Relaxed structures from a DFT study of XeF2 adsorbed on bare rutile TiO2(110)

They can include metastable forms and reference structures, such as a clean host or a free molecule. Learned potentials proposed many of the starting structures, and made any amorphous part.

A slab (F2H12O78Ti36Xe), relaxed in r2SCAN+rVV10 with the first 54 atoms held:
129
Lattice="10.9719 0 0 3.3121 10.4601 0 0 0 31" pbc="T T F"
H 0.693 0.504 5
H 3.074 2.247 5
H 5.455 3.991 5
H 7.835 5.734 5
H 10.216 7.477 5
H 12.597 9.221 5
H 6.201 1.511 5.433
O 2.484 1.582 5.391
O 4.865 3.325 5.391
H 8.581 3.255 5.433
H 10.962 4.998 5.433
O 7.245 5.068 5.391
H 2.371 6.741 5.433
O 9.626 6.812 5.391
H 4.751 8.485 5.433
O 12.007 8.555 5.391
H 7.132 10.228 5.433
O 3.415 10.299 5.391
O 6.676 0.872 6.001
O 9.057 2.615 6.001
O 11.438 4.358 6.001
O 2.846 6.102 6.001
O 5.227 7.845 6.001
O 7.608 9.588 6.001
Ti 0 0 7.27
Ti 5.486 0 7.27
O 9.032 0.152 7.27
O 4.321 1.591 7.27
Ti 2.381 1.743 7.27
Ti 7.867 1.743 7.27
O 11.413 1.895 7.27
O 6.701 3.335 7.27
Ti 4.761 3.487 7.27
Ti 10.247 3.487 7.27
O 2.821 3.639 7.27
O 9.082 5.078 7.27
Ti 1.656 5.23 7.27
Ti 7.142 5.23 7.27
O 5.202 5.382 7.27
O 11.463 6.821 7.27
Ti 4.037 6.973 7.27
Ti 9.523 6.973 7.27
O 7.583 7.125 7.27
O 2.871 8.565 7.27
Ti 6.417 8.717 7.27
Ti 11.903 8.717 7.27
O 9.963 8.869 7.27
O 5.252 10.308 7.27
O 6.676 0.872 8.538
O 9.057 2.615 8.538
O 11.438 4.358 8.538
O 2.846 6.102 8.538
O 5.227 7.845 8.538
O 7.608 9.588 8.538
O 2.39 1.721 9.309
O 4.784 3.474 9.302
O 7.164 5.216 9.308
O 9.541 6.957 9.301
O 11.936 8.711 9.305
O 3.335 10.45 9.318
Ti 3.599 2.571 10.447
Ti 10.76 7.818 10.441
Ti 1.214 0.824 10.507
O 2.433 4.18 10.543
Ti 5.988 4.319 10.467
O 4.814 5.92 10.544
Ti 8.374 6.064 10.468
O 7.196 7.664 10.545
O 9.577 9.409 10.543
Ti 13.152 9.564 10.499
O 8.642 0.694 10.558
O 4.739 1.027 10.56
O 11.023 2.438 10.561
O 7.12 2.772 10.563
O 9.502 4.517 10.564
O 11.883 6.259 10.558
O 3.293 8 10.568
O 5.673 9.744 10.574
Ti 6.706 0.841 10.683
Ti 9.088 2.582 10.687
Ti 11.469 4.328 10.686
Ti 2.876 6.068 10.675
Ti 5.261 7.809 10.676
Ti 7.64 9.555 10.682
O 2.404 1.754 11.836
O 4.776 3.48 11.841
O 7.157 5.222 11.846
O 9.538 6.968 11.841
O 11.905 8.704 11.826
O 3.324 10.449 11.877
O 6.689 0.854 12.529
O 9.072 2.605 12.531
O 11.462 4.35 12.532
O 2.872 6.072 12.525
O 5.258 7.806 12.522
O 7.643 9.557 12.527
Ti 2.399 1.736 13.628
Ti 4.779 3.47 13.632
Ti 7.165 5.211 13.639
Ti 9.54 6.962 13.632
Ti 11.913 8.707 13.612
Ti 3.339 10.444 13.741
O 9.055 0.086 13.938
O 11.475 1.857 13.935
O 2.84 8.566 13.921
O 5.277 10.341 13.882
O 4.316 1.621 13.956
Ti 7.885 1.728 14.01
O 6.693 3.361 13.964
Ti 10.267 3.473 14.013
O 2.879 3.594 13.971
O 9.072 5.102 13.962
Ti 1.673 5.218 14.016
O 5.255 5.328 13.976
O 11.447 6.847 13.961
Ti 4.064 6.942 13.98
O 7.627 7.067 13.976
Ti 6.441 8.702 14.002
O 10.005 8.81 13.97
Ti 8.817 10.448 14.012
O 6.697 0.854 15.08
O 9.085 2.587 15.076
O 11.458 4.346 15.079
O 2.863 6.112 15.079
O 5.211 7.866 15.068
O 7.616 9.579 15.076
F 3.418 10.418 15.879
Xe 2.841 8.9 17.189
F 13.25 7.539 18.472

A slab (F2H12O78Ti36Xe), relaxed in r2SCAN+rVV10 with the first 54 atoms held:
129
Lattice="10.9719 0 0 3.3121 10.4601 0 0 0 31" pbc="T T F"
H 0.693 0.504 5
H 3.074 2.247 5
H 5.455 3.991 5
H 7.835 5.734 5
H 10.216 7.477 5
H 12.597 9.221 5
H 6.201 1.511 5.433
O 2.484 1.582 5.391
O 4.865 3.325 5.391
H 8.581 3.255 5.433
H 10.962 4.998 5.433
O 7.245 5.068 5.391
H 2.371 6.741 5.433
O 9.626 6.812 5.391
H 4.751 8.485 5.433
O 12.007 8.555 5.391
H 7.132 10.228 5.433
O 3.415 10.299 5.391
O 6.676 0.872 6.001
O 9.057 2.615 6.001
O 11.438 4.358 6.001
O 2.846 6.102 6.001
O 5.227 7.845 6.001
O 7.608 9.588 6.001
Ti 0 0 7.27
Ti 5.486 0 7.27
O 9.032 0.152 7.27
O 4.321 1.591 7.27
Ti 2.381 1.743 7.27
Ti 7.867 1.743 7.27
O 11.413 1.895 7.27
O 6.701 3.335 7.27
Ti 4.761 3.487 7.27
Ti 10.247 3.487 7.27
O 2.821 3.639 7.27
O 9.082 5.078 7.27
Ti 1.656 5.23 7.27
Ti 7.142 5.23 7.27
O 5.202 5.382 7.27
O 11.463 6.821 7.27
Ti 4.037 6.973 7.27
Ti 9.523 6.973 7.27
O 7.583 7.125 7.27
O 2.871 8.565 7.27
Ti 6.417 8.717 7.27
Ti 11.903 8.717 7.27
O 9.963 8.869 7.27
O 5.252 10.308 7.27
O 6.676 0.872 8.538
O 9.057 2.615 8.538
O 11.438 4.358 8.538
O 2.846 6.102 8.538
O 5.227 7.845 8.538
O 7.608 9.588 8.538
O 2.39 1.723 9.306
O 4.784 3.479 9.301
O 7.161 5.22 9.308
O 9.54 6.962 9.302
O 11.935 8.714 9.309
O 3.33 10.446 9.318
Ti 3.599 2.574 10.441
Ti 10.76 7.821 10.446
Ti 1.209 0.825 10.498
O 2.431 4.18 10.546
Ti 5.986 4.326 10.468
Ti 8.373 6.07 10.467
O 9.576 9.412 10.549
Ti 13.145 9.567 10.507
O 8.642 0.695 10.563
O 4.738 1.029 10.554
O 11.022 2.439 10.556
O 7.118 2.775 10.556
O 9.501 4.52 10.555
O 4.812 5.922 10.553
O 11.882 6.259 10.555
O 7.195 7.667 10.552
O 3.291 8.001 10.573
O 5.673 9.745 10.569
Ti 6.702 0.845 10.682
Ti 9.085 2.587 10.676
Ti 11.468 4.331 10.675
Ti 2.874 6.073 10.686
Ti 5.257 7.814 10.687
Ti 7.638 9.558 10.683
O 2.406 1.745 11.827
O 4.775 3.478 11.841
O 7.157 5.224 11.846
O 9.538 6.967 11.841
O 11.909 8.694 11.836
O 3.332 10.454 11.877
O 6.681 0.868 12.527
O 9.066 2.619 12.521
O 11.453 4.353 12.525
O 2.862 6.075 12.532
O 5.252 7.82 12.531
O 7.636 9.571 12.529
Ti 2.405 1.732 13.613
Ti 4.778 3.476 13.632
Ti 7.153 5.227 13.639
Ti 9.539 6.968 13.633
Ti 11.919 8.703 13.628
Ti 3.321 10.453 13.741
O 9.044 0.095 13.891
O 11.479 1.868 13.931
O 2.845 8.577 13.928
O 5.266 10.349 13.928
O 4.316 1.624 13.961
Ti 7.878 1.734 14.001
O 6.693 3.368 13.967
Ti 10.255 3.495 13.979
O 2.873 3.588 13.97
O 9.065 5.106 13.968
Ti 1.674 5.218 14.016
O 5.248 5.332 13.97
O 11.441 6.84 13.963
Ti 4.053 6.963 14.013
O 7.627 7.074 13.972
Ti 6.434 8.708 14.01
O 10.005 8.814 13.965
Ti 8.815 10.449 14.012
O 6.701 0.86 15.076
O 9.104 2.573 15.068
O 11.453 4.326 15.079
O 2.859 6.092 15.08
O 5.232 7.851 15.076
O 7.62 9.585 15.08
F 10.91 0.007 15.88
Xe 11.434 1.536 17.202
F 0.973 2.905 18.497

A slab (F2H12O78Ti36Xe), relaxed in r2SCAN+rVV10 with the first 54 atoms held:
129
Lattice="10.9719 0 0 3.3121 10.4601 0 0 0 31" pbc="T T F"
H 0.693 0.504 5
H 3.074 2.247 5
H 5.455 3.991 5
H 7.835 5.734 5
H 10.216 7.477 5
H 12.597 9.221 5
H 6.201 1.511 5.433
O 2.484 1.582 5.391
O 4.865 3.325 5.391
H 8.581 3.255 5.433
H 10.962 4.998 5.433
O 7.245 5.068 5.391
H 2.371 6.741 5.433
O 9.626 6.812 5.391
H 4.751 8.485 5.433
O 12.007 8.555 5.391
H 7.132 10.228 5.433
O 3.415 10.299 5.391
O 6.676 0.872 6.001
O 9.057 2.615 6.001
O 11.438 4.358 6.001
O 2.846 6.102 6.001
O 5.227 7.845 6.001
O 7.608 9.588 6.001
Ti 0 0 7.27
Ti 5.486 0 7.27
O 9.032 0.152 7.27
O 4.321 1.591 7.27
Ti 2.381 1.743 7.27
Ti 7.867 1.743 7.27
O 11.413 1.895 7.27
O 6.701 3.335 7.27
Ti 4.761 3.487 7.27
Ti 10.247 3.487 7.27
O 2.821 3.639 7.27
O 9.082 5.078 7.27
Ti 1.656 5.23 7.27
Ti 7.142 5.23 7.27
O 5.202 5.382 7.27
O 11.463 6.821 7.27
Ti 4.037 6.973 7.27
Ti 9.523 6.973 7.27
O 7.583 7.125 7.27
O 2.871 8.565 7.27
Ti 6.417 8.717 7.27
Ti 11.903 8.717 7.27
O 9.963 8.869 7.27
O 5.252 10.308 7.27
O 6.676 0.872 8.538
O 9.057 2.615 8.538
O 11.438 4.358 8.538
O 2.846 6.102 8.538
O 5.227 7.845 8.538
O 7.608 9.588 8.538
O 2.391 1.722 9.306
O 4.786 3.475 9.301
O 7.164 5.216 9.307
O 9.543 6.958 9.302
O 11.937 8.712 9.309
O 3.33 10.446 9.318
Ti 3.599 2.574 10.441
Ti 10.763 7.817 10.446
Ti 1.212 0.821 10.499
O 2.433 4.178 10.543
Ti 5.991 4.32 10.468
O 4.815 5.92 10.545
Ti 8.375 6.067 10.467
O 7.198 7.665 10.544
O 9.575 9.41 10.543
Ti 13.148 9.563 10.507
O 8.642 0.694 10.561
O 4.74 1.028 10.557
O 11.023 2.438 10.558
O 7.12 2.772 10.564
O 9.502 4.516 10.562
O 11.884 6.26 10.56
O 3.292 8 10.574
O 5.673 9.743 10.567
Ti 6.705 0.84 10.686
Ti 9.089 2.582 10.687
Ti 11.468 4.328 10.683
Ti 2.878 6.068 10.682
Ti 5.261 7.809 10.676
Ti 7.641 9.557 10.674
O 2.405 1.746 11.827
O 4.775 3.479 11.841
O 7.158 5.223 11.845
O 9.538 6.967 11.841
O 11.899 8.707 11.836
O 3.332 10.454 11.877
O 6.686 0.853 12.532
O 9.072 2.605 12.531
O 11.46 4.348 12.529
O 2.875 6.066 12.527
O 5.264 7.811 12.521
O 7.638 9.562 12.525
Ti 2.399 1.739 13.613
Ti 4.779 3.475 13.632
Ti 7.165 5.21 13.639
Ti 9.546 6.96 13.632
Ti 11.918 8.705 13.627
Ti 3.332 10.439 13.741
O 9.061 0.09 13.935
O 11.48 1.862 13.937
O 2.845 8.559 13.882
O 5.272 10.346 13.924
O 4.313 1.622 13.961
Ti 7.886 1.729 14.013
O 6.693 3.36 13.962
Ti 10.269 3.473 14.009
O 2.876 3.59 13.97
O 9.072 5.102 13.964
Ti 1.674 5.217 14.012
O 5.256 5.33 13.975
O 11.448 6.843 13.956
Ti 4.055 6.954 14.001
O 7.63 7.067 13.976
Ti 6.452 8.69 13.979
O 10 8.809 13.971
Ti 8.816 10.449 14.016
O 6.693 0.857 15.079
O 9.087 2.588 15.076
O 11.46 4.341 15.079
O 2.865 6.099 15.076
O 5.223 7.873 15.067
O 7.604 9.583 15.078
F 3.328 10.356 15.879
Xe 4.941 10.4 17.203
F 3.087 0.021 18.5

A slab (F2H12O78Ti36Xe), relaxed in r2SCAN+rVV10 with the first 54 atoms held:
129
Lattice="10.9719 0 0 3.3121 10.4601 0 0 0 31" pbc="T T F"
H 0.693 0.504 5
H 3.074 2.247 5
H 5.455 3.991 5
H 7.835 5.734 5
H 10.216 7.477 5
H 12.597 9.221 5
H 6.201 1.511 5.433
O 2.484 1.582 5.391
O 4.865 3.325 5.391
H 8.581 3.255 5.433
H 10.962 4.998 5.433
O 7.245 5.068 5.391
H 2.371 6.741 5.433
O 9.626 6.812 5.391
H 4.751 8.485 5.433
O 12.007 8.555 5.391
H 7.132 10.228 5.433
O 3.415 10.299 5.391
O 6.676 0.872 6.001
O 9.057 2.615 6.001
O 11.438 4.358 6.001
O 2.846 6.102 6.001
O 5.227 7.845 6.001
O 7.608 9.588 6.001
Ti 0 0 7.27
Ti 5.486 0 7.27
O 9.032 0.152 7.27
O 4.321 1.591 7.27
Ti 2.381 1.743 7.27
Ti 7.867 1.743 7.27
O 11.413 1.895 7.27
O 6.701 3.335 7.27
Ti 4.761 3.487 7.27
Ti 10.247 3.487 7.27
O 2.821 3.639 7.27
O 9.082 5.078 7.27
Ti 1.656 5.23 7.27
Ti 7.142 5.23 7.27
O 5.202 5.382 7.27
O 11.463 6.821 7.27
Ti 4.037 6.973 7.27
Ti 9.523 6.973 7.27
O 7.583 7.125 7.27
O 2.871 8.565 7.27
Ti 6.417 8.717 7.27
Ti 11.903 8.717 7.27
O 9.963 8.869 7.27
O 5.252 10.308 7.27
O 6.676 0.872 8.538
O 9.057 2.615 8.538
O 11.438 4.358 8.538
O 2.846 6.102 8.538
O 5.227 7.845 8.538
O 7.608 9.588 8.538
O 2.404 1.733 9.318
O 4.769 3.466 9.31
O 7.163 5.221 9.302
O 9.542 6.963 9.307
O 11.919 8.704 9.301
O 3.344 10.457 9.305
Ti 5.978 4.317 10.447
Ti 13.142 9.561 10.441
O 8.644 0.694 10.546
Ti 1.247 0.85 10.499
Ti 3.593 2.57 10.507
O 4.811 5.922 10.549
Ti 8.367 6.065 10.467
Ti 10.751 7.813 10.468
O 4.741 1.028 10.573
O 11.023 2.439 10.556
O 7.121 2.772 10.555
O 2.432 4.182 10.563
O 9.498 4.517 10.555
O 11.88 6.262 10.556
O 7.194 7.666 10.552
O 3.292 8.004 10.554
O 9.576 9.41 10.553
O 5.673 9.744 10.569
Ti 6.706 0.843 10.686
Ti 9.085 2.584 10.675
Ti 11.466 4.33 10.676
Ti 2.875 6.075 10.682
Ti 5.258 7.813 10.683
Ti 7.638 9.557 10.687
O 4.794 3.484 11.836
O 7.157 5.223 11.841
O 9.537 6.967 11.846
O 11.92 8.71 11.841
O 3.316 10.445 11.827
O 2.393 1.732 11.877
O 6.707 0.855 12.532
O 9.068 2.606 12.525
O 11.441 4.358 12.521
O 2.859 6.103 12.527
O 5.246 7.819 12.529
O 7.634 9.564 12.531
Ti 4.782 3.476 13.628
Ti 7.154 5.221 13.632
Ti 9.535 6.97 13.639
Ti 11.921 8.705 13.632
Ti 3.328 10.442 13.613
Ti 2.397 1.741 13.741
O 4.329 1.628 13.928
O 11.43 1.832 13.931
O 2.884 3.618 13.891
O 5.221 10.315 13.928
O 9.076 0.095 13.97
Ti 7.885 1.731 14.016
O 6.701 3.369 13.963
Ti 10.25 3.49 13.979
O 9.072 5.11 13.968
Ti 1.674 5.225 14.001
O 5.254 5.334 13.965
O 11.445 6.847 13.967
Ti 4.055 6.962 14.012
O 7.63 7.075 13.972
O 2.853 8.587 13.961
Ti 6.433 8.706 14.01
O 10.009 8.818 13.97
Ti 8.816 10.45 14.013
O 6.693 0.865 15.08
O 9.094 2.598 15.079
O 11.475 4.308 15.068
O 2.861 6.082 15.076
O 5.239 7.84 15.08
O 7.612 9.593 15.076
F 2.406 1.813 15.88
Xe 0.791 1.772 17.202
F 10.303 1.695 18.496

A slab (F2H12O78Ti36Xe), relaxed in r2SCAN+rVV10 with the first 54 atoms held:
129
Lattice="10.9719 0 0 3.3121 10.4601 0 0 0 31" pbc="T T F"
H 0.693 0.504 5
H 3.074 2.247 5
H 5.455 3.991 5
H 7.835 5.734 5
H 10.216 7.477 5
H 12.597 9.221 5
H 6.201 1.511 5.433
O 2.484 1.582 5.391
O 4.865 3.325 5.391
H 8.581 3.255 5.433
H 10.962 4.998 5.433
O 7.245 5.068 5.391
H 2.371 6.741 5.433
O 9.626 6.812 5.391
H 4.751 8.485 5.433
O 12.007 8.555 5.391
H 7.132 10.228 5.433
O 3.415 10.299 5.391
O 6.676 0.872 6.001
O 9.057 2.615 6.001
O 11.438 4.358 6.001
O 2.846 6.102 6.001
O 5.227 7.845 6.001
O 7.608 9.588 6.001
Ti 0 0 7.27
Ti 5.486 0 7.27
O 9.032 0.152 7.27
O 4.321 1.591 7.27
Ti 2.381 1.743 7.27
Ti 7.867 1.743 7.27
O 11.413 1.895 7.27
O 6.701 3.335 7.27
Ti 4.761 3.487 7.27
Ti 10.247 3.487 7.27
O 2.821 3.639 7.27
O 9.082 5.078 7.27
Ti 1.656 5.23 7.27
Ti 7.142 5.23 7.27
O 5.202 5.382 7.27
O 11.463 6.821 7.27
Ti 4.037 6.973 7.27
Ti 9.523 6.973 7.27
O 7.583 7.125 7.27
O 2.871 8.565 7.27
Ti 6.417 8.717 7.27
Ti 11.903 8.717 7.27
O 9.963 8.869 7.27
O 5.252 10.308 7.27
O 6.676 0.872 8.538
O 9.057 2.615 8.538
O 11.438 4.358 8.538
O 2.846 6.102 8.538
O 5.227 7.845 8.538
O 7.608 9.588 8.538
O 2.385 1.72 9.299
O 4.78 3.478 9.294
O 7.158 5.224 9.305
O 9.54 6.964 9.293
O 11.939 8.717 9.299
O 3.334 10.447 9.317
Ti 3.561 2.569 10.414
Ti 10.779 7.849 10.414
O 4.745 1.027 10.546
O 7.116 2.775 10.544
O 2.421 4.181 10.538
Ti 5.967 4.335 10.464
O 9.502 4.521 10.544
Ti 8.362 6.097 10.464
O 11.883 6.255 10.545
O 9.578 9.421 10.539
O 8.63 0.702 10.553
Ti 1.157 0.813 10.572
Ti 6.696 0.845 10.605
O 11.02 2.453 10.553
Ti 11.463 4.341 10.605
O 4.81 5.923 10.551
O 7.196 7.67 10.551
O 3.294 7.988 10.576
Ti 13.175 9.616 10.572
O 5.685 9.739 10.576
Ti 9.07 2.609 10.678
Ti 2.868 6.088 10.68
Ti 5.246 7.828 10.68
Ti 7.624 9.575 10.68
O 2.419 1.746 11.825
O 4.774 3.482 11.834
O 7.159 5.221 11.838
O 9.537 6.97 11.834
O 11.902 8.692 11.825
O 3.327 10.454 11.851
O 6.685 0.878 12.517
O 9.056 2.627 12.523
O 11.44 4.36 12.517
O 2.853 6.067 12.537
O 5.257 7.815 12.534
O 7.649 9.579 12.537
Ti 2.397 1.724 13.615
Ti 4.766 3.482 13.62
Ti 7.163 5.214 13.629
Ti 9.538 6.976 13.62
Ti 11.929 8.705 13.614
O 9.032 0.098 13.881
Ti 7.796 1.672 13.875
O 11.477 1.888 13.881
Ti 10.349 3.541 13.875
O 2.84 8.566 13.913
O 5.273 10.348 13.913
O 4.318 1.625 13.954
O 6.695 3.363 13.956
O 2.868 3.595 13.956
O 9.069 5.101 13.956
Ti 1.703 5.246 14.011
O 5.252 5.334 13.966
O 11.444 6.843 13.955
Ti 4.065 6.969 14.004
O 7.625 7.073 13.966
Ti 6.426 8.698 14.004
O 10.002 8.82 13.956
Ti 8.781 10.429 14.011
Ti 3.323 10.458 14.059
O 6.712 0.874 15.056
O 9.097 2.572 15.078
O 11.437 4.334 15.056
O 2.867 6.097 15.084
O 5.229 7.855 15.075
O 7.618 9.576 15.084
F 10.941 0.054 15.831
Xe 9.146 2.509 17.166
F 9.172 2.475 19.158

A slab (F2H12O78Ti36Xe), relaxed in r2SCAN+rVV10 with the first 54 atoms held:
129
Lattice="10.9719 0 0 3.3121 10.4601 0 0 0 31" pbc="T T F"
H 0.693 0.504 5
H 3.074 2.247 5
H 5.455 3.991 5
H 7.835 5.734 5
H 10.216 7.477 5
H 12.597 9.221 5
H 6.201 1.511 5.433
O 2.484 1.582 5.391
O 4.865 3.325 5.391
H 8.581 3.255 5.433
H 10.962 4.998 5.433
O 7.245 5.068 5.391
H 2.371 6.741 5.433
O 9.626 6.812 5.391
H 4.751 8.485 5.433
O 12.007 8.555 5.391
H 7.132 10.228 5.433
O 3.415 10.299 5.391
O 6.676 0.872 6.001
O 9.057 2.615 6.001
O 11.438 4.358 6.001
O 2.846 6.102 6.001
O 5.227 7.845 6.001
O 7.608 9.588 6.001
Ti 0 0 7.27
Ti 5.486 0 7.27
O 9.032 0.152 7.27
O 4.321 1.591 7.27
Ti 2.381 1.743 7.27
Ti 7.867 1.743 7.27
O 11.413 1.895 7.27
O 6.701 3.335 7.27
Ti 4.761 3.487 7.27
Ti 10.247 3.487 7.27
O 2.821 3.639 7.27
O 9.082 5.078 7.27
Ti 1.656 5.23 7.27
Ti 7.142 5.23 7.27
O 5.202 5.382 7.27
O 11.463 6.821 7.27
Ti 4.037 6.973 7.27
Ti 9.523 6.973 7.27
O 7.583 7.125 7.27
O 2.871 8.565 7.27
Ti 6.417 8.717 7.27
Ti 11.903 8.717 7.27
O 9.963 8.869 7.27
O 5.252 10.308 7.27
O 6.676 0.872 8.538
O 9.057 2.615 8.538
O 11.438 4.358 8.538
O 2.846 6.102 8.538
O 5.227 7.845 8.538
O 7.608 9.588 8.538
O 2.401 1.733 9.286
O 4.781 3.475 9.286
O 7.152 5.211 9.275
O 9.544 6.962 9.264
O 11.934 8.713 9.274
O 3.335 10.451 9.286
Ti 8.322 6.069 10.404
Ti 10.765 7.859 10.404
O 8.637 0.701 10.544
Ti 1.197 0.851 10.511
O 11.022 2.451 10.541
Ti 3.609 2.616 10.514
O 2.421 4.188 10.541
O 9.502 4.517 10.539
O 4.809 5.934 10.545
O 11.882 6.261 10.539
O 7.193 7.669 10.525
O 9.575 9.413 10.525
O 4.741 1.018 10.555
O 7.128 2.769 10.558
Ti 5.896 4.293 10.584
O 3.293 7.997 10.558
Ti 13.192 9.635 10.585
O 5.683 9.743 10.555
Ti 6.697 0.857 10.695
Ti 9.069 2.611 10.695
Ti 11.453 4.35 10.695
Ti 2.857 6.098 10.695
Ti 5.247 7.83 10.695
Ti 7.625 9.578 10.696
O 2.395 1.74 11.817
O 4.772 3.479 11.822
O 7.173 5.239 11.802
O 9.536 6.97 11.803
O 11.901 8.701 11.801
O 3.331 10.458 11.824
O 6.694 0.846 12.516
O 9.08 2.612 12.517
O 11.444 4.363 12.521
O 2.853 6.089 12.516
O 5.26 7.83 12.516
O 7.641 9.555 12.521
Ti 2.398 1.736 13.624
Ti 7.154 5.218 13.598
Ti 9.54 6.965 13.585
Ti 11.926 8.713 13.598
O 9.027 0.093 13.873
O 4.309 1.593 13.872
O 11.461 1.874 13.88
O 6.743 3.373 13.865
O 2.842 3.598 13.882
O 9.08 5.105 13.925
O 5.273 5.38 13.873
O 11.45 6.842 13.926
O 7.631 7.084 13.937
O 2.835 8.546 13.862
O 10.001 8.82 13.934
O 5.27 10.331 13.872
Ti 7.886 1.733 14.014
Ti 4.778 3.475 14.049
Ti 10.265 3.481 14.022
Ti 1.67 5.223 14.024
Ti 4.054 6.964 14.014
Ti 6.439 8.706 14.024
Ti 8.816 10.448 14.024
Ti 3.335 10.451 14.047
O 6.681 0.885 15.073
O 9.088 2.583 15.073
O 11.457 4.346 15.082
O 2.879 6.075 15.073
O 5.224 7.858 15.072
O 7.621 9.585 15.083
F 4.84 3.513 15.803
F 14.25 10.402 15.802
Xe 2.395 1.733 17.001
